[r²SCAN+rVV10] freestanding HfO2 membrane with (011) faces and 3 cation layers, derived from the centrosymmetric Pbcn polymorph, indices based on a 4.9 × 5.7 × 5.2 Å unit cell, bare surfaces (remark: not checked against measurements; it may have no barrier to the lower form; only metastable): average bond length d_avg of O coordinated to 2 metal atoms at the surface with lower E_vac = 1.97 Å, mean Bader partial charge of O with cation coordination number 2 at the lower-vacuum-level termination = -1.23 e, average bond length d_avg of O coordinated to 3 metal atoms at the surface with lower E_vac = 2.10 Å, mean Bader partial charge of O with cation coordination number 3 at the lower-vacuum-level termination = -1.31 e
[r²SCAN+rVV10] a free-standing (211) film of 5 cation layers cut from antipolar orthorhombic (Pbca) Hf0.5Zr0.5O2, indexed on a 10.0 × 5.2 × 5.1 Å cell, Hf and Zr in alternate planes, at -1.5% biaxial strain, bare (remark: not checked against measurements): average bond length of 2-fold coordinated O at the surface with the higher vacuum level = 1.99 Å, mean Bader charge q_B of oxygen with 2 cation neighbours at the face where the vacuum level is higher = -1.25 e, average bond length of 3-fold coordinated O at the surface with the higher vacuum level = 2.14 Å, mean Bader charge q_B of oxygen with 3 cation neighbours at the face where the vacuum level is higher = -1.34 e, average bond length of 4-fold coordinated O at the surface with the higher vacuum level = 2.17 Å, mean Bader charge q_B of oxygen with 4 cation neighbours at the face where the vacuum level is higher = -1.34 e
[r²SCAN+rVV10] unsupported (001) nanosheet of 2 cation layers taken from the Pbcn polymorph of SnO2 (isostructural with α-PbO2), indices based on a 4.7 × 5.7 × 5.2 Å unit cell, bare surfaces (remark: not checked against measurements; the film left that phase as it relaxed, and what it became depends on the search): ⟨M–O⟩ bond length of 2-coordinated surface O atoms = 1.97 Å, average Bader charge of 2-fold coordinated surface O = -1.19 e, ⟨M–O⟩ bond length of 3-coordinated surface O atoms = 2.11 Å, average Bader charge of 3-fold coordinated surface O = -1.28 e
[r²SCAN+rVV10] unsupported (11-20) slab of corundum-type α-Ga2O3 (space group R-3c) containing 4 cation layers, indices based on a 5.0 × 5.0 × 13.4 Å unit cell, bare surfaces (remark: not checked against measurements): ⟨M–O⟩ bond length of 2-coordinated surface O atoms = 1.81 Å, average Bader charge of 2-fold coordinated surface O = -1.23 e, ⟨M–O⟩ bond length of 3-coordinated surface O atoms = 1.96 Å, average Bader charge of 3-fold coordinated surface O = -1.26 e, ⟨M–O⟩ bond length of 4-coordinated surface O atoms = 2.05 Å, average Bader charge of 4-fold coordinated surface O = -1.30 e